Simulation summary

Formula  Symmetry  Case  Functional  Remark  Result
hydroxylated (-111) face of monoclinic-phase ZrO2 bearing 4.5 bridging OH groups per square nanometer  -  surface O atom (bonded to 2 Zr, and to Zr of the adsorbate; 0.3 Å below the adsorbate-free surface's top heavy atom) beside the adsorbed product of the step O-H* + O-Zr(C5H5)(NMe2)2* → (O)2Zr(C5H5)(NMe2)* + HNMe2 (earlier: ZrCp(NMe2)3 binds at O-H and loses NMe2 as HNMe2), 0.75 nm⁻² coverage  r2SCAN+rVV10  the product may have lower forms  shortest O–Zr bond 2.11 Å; max. O-Zr bond distance 2.25 Å; d(O–Zr_ads) 2.00 Å
reaction Ir(MeCp)(chd)* → Ir(chd)* + (MeCp)* on Ir(111) precovered with 5.6 CO per nm²  -  1.61 nm² cell, chd: 1,3-cyclohexadiene  rev-vdW-DF2  this method missed its lab check on clean surfaces' barriers; any barrier to entering the layer is left out; DFT didn't follow the whole path  Ea,app (from the gas-phase reactant) -0.14 eV
zincblende SiC  -  point defect Pt_Si, μ_tot(q = +1) = 1 μB, μ_tot(q = 0) = 2 μB  DD-r2SCAN  the spin is unsure; such values missed their lab check  Franck–Condon energy EFC in final charge state +1, from the ground-state geometry of initial charge state 0 0.29 eV; electron–phonon coupling strength (Huang–Rhys factor) in charge state +1, from the geometry of charge state 0 4.4; effective phonon frequency ħΩ for charge state +1 in the +1/0 configuration coordinate diagram 56 meV; Franck–Condon energy EFC in final charge state 0, from the ground-state geometry of initial charge state +1 0.29 eV; electron–phonon coupling strength (Huang–Rhys factor) in charge state 0, from the geometry of charge state +1 4.3; effective phonon frequency ħΩ for charge state 0 in the +1/0 configuration coordinate diagram 60 meV
a-InGaZnO (In:Ga:Zn = 1:4:1)  -  O atom (bonded to 3 In and 1 Ga; 3.48 Å from the defect) at an O vacancy holding one H (charge -1; as H on metal; the missing O was bonded to 1 In, 2 Ga and 1 Zn; nearest metals Zn at 2.1 Å, In at 2.2 Å, Ga at 2.2 Å, Ga at 2.8 Å and Zn at 3.1 Å)  r2SCAN  not checked against measurements; a learned potential made the glass; it may ionize in a larger cell; metals trap two of the electrons, and in HSE06 such forms are almost never as stable as charge +1; without the cell's charged background, about 0.2 eV higher per unit of positive charge; with the core hole its sign may differ  O 1s XPS binding energy shift (initial-state approximation) referenced to the mean of all O sites in the defect-free film -0.39 eV; O 1s binding energy shift in the initial-state approximation, relative to the same atom without the defect -0.37 eV
the transition state of the gas-phase ligand exchange GaF3 + SiH(CH3)3 → GaHF2 + SiF(CH3)3  -  singlet path  ωB97X-D3(BJ)  -  breaking Ga–F bond length 1.88 Å; Ga-F Mayer bond order (breaking bond) 0.57; breaking Si–H bond length 1.86 Å; Si-H Mayer bond order (breaking bond) 0.38; length of the developing gallium–hydrogen bond 1.63 Å; Mayer bond order (MBO) of the Ga–H bond being formed 0.56
gaseous POF2  -  name: difluorooxophosphorus  G0W0@ωB97X-D3(BJ)//ωB97X-D3(BJ)  not checked against measurements  electron binding energy of occupied level 7, numbered downward from the highest with degenerate levels taken together 17.0 eV; electron binding energy of occupied level 8, numbered downward from the highest with degenerate levels taken together 17.5 eV; electron binding energy of occupied level 9, numbered downward from the highest with degenerate levels taken together 18.5 eV; electron binding energy of occupied level 10, numbered downward from the highest with degenerate levels taken together 19.0 eV; electron binding energy of occupied level 11, numbered downward from the highest with degenerate levels taken together 19.9 eV; electron binding energy of occupied level 12, numbered downward from the highest with degenerate levels taken together 22.0 eV
single Ir_Si substitutional defect in the first atomic layer of tetragonal MoSi2(110) with mixed Mo/Si termination  -  -  r2SCAN+rVV10 on rescaled rev-vdW-DF2 geometries  the same calculation in rev-vdW-DF2 missed its lab check on pure metals  substitution energy of Ir for Si relative to bulk Ir and bulk Si -0.13 eV; seg. energy (ref. like site at depth 4.5 Å, negative favors this site) -3.25 eV
theta-Al2O3  C2/m, no. 12  point defect Mg_Al, Al site, CN = 6 (O), d_avg = 1.93 Å, M = 2 μB (q = +1), 1 μB (q = 0)  DD-r2SCAN + one-dimensional multiphonon theory with HSE06 coupling  from an extrapolated curve; near or past the s-wave limit, so it only shows fast capture; such values missed their lab check badly, and real capture can be far faster  hole capture cross section by direct multiphonon emission at 300 K for the defect in charge state 0 5.9e-14 cm²
reaction Al(EtCp)I* → AlI* + (EtCp)* on Al/Co-terminated CoAl(110)  -  -  harmonic transition-state theory on r2SCAN+rVV10//rev-vdW-DF2  the same calculation in rev-vdW-DF2 missed its lab check on barriers; an adsorbate's ring lies on the surface, and has nearly left its metal; the energy of spin polarization is rev-vdW-DF2's; the slab's lower magnetic state isn't used  200 °C forward rate constant, log10(k/s⁻¹) 6.7; 300 °C forward rate constant, log10(k/s⁻¹) 7.8; 400 °C forward rate constant, log10(k/s⁻¹) 8.6
zincblende ZnS  -  Ag interstitial migration, path: the lowest for long-range travel, charge +1  r2SCAN  a rival form or path lies close; an unconfirmed saddle; not checked against measurements  minimum eigenvalue of ΔPij = Pij(saddle) − ⟨Pij(ground state)⟩, averaged over orientations, P being the elastic dipole tensor (positive for expansion) -1.1 eV; intermediate principal value of the saddle-point elastic dipole tensor relative to the orientation-averaged ground state (positive = expansive) 3.4 eV; largest principal value of the saddle-point elastic dipole tensor relative to the orientationally averaged ground-state dipole tensor (positive for lattice expansion) 3.4 eV
gaseous Mo(CO)5(py)⁻  -  doublet, anion of: pentacarbonyl(pyridine)molybdenum  ωB97X-D3(BJ)  -  zero-point energy 3.491 eV
α-quartz SiO2(0001) with 9.7 geminal silanols per nm²  -  band of the Si-O stretch of OH bonded to Si (the lower in wavenumber of 2 such; one mode per cell), lateral cell size 1.4 nm²  r2SCAN+rVV10  -  mean length of the bonds involved in the stretch 1.636 Å; Cartesian spring constant between the bonded atoms along the internuclear axis 24.8 eV/Å²